First-principles data

RPBE//rev-vdW-DF2 gives HCOOH(ads) → HCOO(ads) + H(ads) on acetylacetonate-covered Ru(10-15) (1.8 ligands/nm²) (1.69 nm² cell, acac: acetylacetonate) (remark: the barrier may be far too high, as the path may not begin at the reactant's lowest pose; any barrier to entering the layer is left out) an ETS − E(gas-phase reactant) of -0.06 eV.